Computed values

Q: What does r²SCAN give for amorphous Fe61Co19B15W5 alloy (remark: a learned potential made the glass; this method failed its lab check)?
A: The lattice component of the thermal conductivity at 300 K is 0.86 W/m-K.